DFT results

## Mg2Hg2OF6 (Fd-3m)
r²SCAN results
net magnetic moment μ: 0.00 μB/atom

## CoBe<sub>8</sub> (I4/mmm, no. 139)
r²SCAN results
remark: the magnetic order is undecided
net magnetic moment μ: 0.05 μB/atom

## Mg6MnO8 (Fm-3m)
r2SCAN+U results
net magnetic moment μ: 0.00 μB/atom

## ScTiSn (P4/nmm, no. 129)
r²SCAN results
net magnetic moment μ: 0.00 μB/atom